First-principles data

| Compound | Symmetry | Method | Formation enthalpy [eV/atom] | expt. |
|---|---|---|---|---|
| SrAs2O6 | P-31m | r²SCAN+rVV10 | -2.00 | - |
| FHgI | #36 | r²SCAN+D4 | -0.90 | - |
| Ca3NSb | #194 | HSE06 | -1.13 | - |
| AuNa | #194 | r2SCAN | -0.35 | - |
| GaAlCl4 | P4/nbm | r²SCAN+D4 | -1.48 | - |
| AgO | F-43m | r2SCAN | 0.20 | Ag2O2 (P21/c): formation enthalpy -24.7 kJ/mol (298 K) |
| Au2HfPd | #59 | r2SCAN | -0.65 | - |
| Li3LaBi2 | P-3m1 | r²SCAN+rVV10 | -0.88 | - |